{"formula": "CaTi2O5", "sg": "Pmmn", "xc": "r2SCAN", "V/N [Å³ per atom]": 12.8}
{"formula": "YPO4", "sg": "I41/a", "xc": "HSE06", "calculated band-gap energy [eV]": 7.31, "experiment": "YPO4 (I41/amd): band gap 8.1 eV"}